First-principles data

Task: estimate the PBE+D3(BJ) result for BaSrO20 in P422.
Answer: density of states N(E) averaged over approximately E_F ± 0.4 eV 0.589 states/eV per atom and excess enthalpy over a mechanical mixture of P4/mcc BaO10 and P4/mcc SrO10 1.099 meV atom⁻¹